Calculated properties

a-InGaZnO4 cooled at a rate of 270 × 10¹² K/s, O atom (bonded to 2 In, 1 Ga and 1 Zn; 2.87 Å from the defect) at an O vacancy holding two H (charge 0; as two H on metals; the missing O was bonded to 2 In and 2 Zn; nearest metals Zn at 1.8 Å, Zn at 2.0 Å, In at 2.2 Å, Ga at 3.4 Å and Ga at 3.5 Å) by LAK on r2SCAN geometries (remark: such values missed their lab check; a learned potential made the glass; includes a lasting rearrangement of the glass) → quadrupole coupling C_Q of ¹⁷O 1.91 MHz
amorphous indium gallium zinc oxide with an atomic ratio of In:Ga:Zn = 2:1:1, O atom (bonded to 2 Ga and 1 Zn; 2.90 Å from the defect) at an O vacancy (charge 0; the missing O was bonded to 2 In and 2 Zn; nearest metals Zn at 1.6 Å, Zn at 1.9 Å, In at 2.1 Å, In at 2.5 Å and Ga at 3.4 Å) by HSE06 on r2SCAN geometries (remark: such values missed their lab check; a learned potential made the glass) → quadrupole coupling C_Q of ¹⁷O 4.35 MHz